When Pb3IrO7 [Cmcm] is calculated with DFT-r2SCAN, the spacing between the uppermost valence band and the next one of like spin is 0.00 eV.